Computed values

Within HSE06, hexagonal Cr3Nb2Si (P6_3/mmc) is found to have a compression modulus of 253 GPa. Si15C (Cmm2) was studied in HSE06, where its calculated largest gap near EF equals 0.950 eV and its calculated highest occupied to lowest unoccupied eigenvalue gap equals 0.950 eV.